DFT (PBEsol) gives TiNi2Al in P4/mmm, no. 123 an electrical resistivity at 300 K of 58.5 μΩ·cm. DFT (PBEsol) gives Ag3In in I4/mmm, no. 139 an electrical resistivity at 300 K of 4.9 μΩ·cm. DFT (PBEsol) gives Mo2RuNi in Pmm2 an electrical resistivity at 300 K of 29.9 μΩ·cm. r2SCAN meta-GGA gives PtAg3 in P63/mmc, no. 194 an electrical resistivity at 300 K of 2.8 μΩ·cm. r2SCAN meta-GGA gives Mg6AgSn in P4/mmm (on the lattice of Mg6InSn) an electrical resistivity at 300 K of 10.4 μΩ·cm. DFT (PBEsol) predicts that ordered CaGa1.5Al0.5 in Cm, no. 8 has an electrical resistivity at 300 K of 30.3 μΩ·cm. DFT (PBEsol) predicts that CaAuCuSi2 in I-4m2, no. 119 has an electrical resistivity at 300 K of 10.3 μΩ·cm. DFT (PBEsol) gives MoVB4 in P6/mmm, no. 191 an electrical resistivity at 300 K of 22.8 μΩ·cm.